First-principles data

At the PBE level, Ta4Ti2NbVB8 in C2/m (remark: doubtful: it includes the strain energy of another functional's geometry) shows an energy of mixing from Ta2TiVB4 and Ta2TiNbB4 in the P2/m structure of 4.968 meV/atom.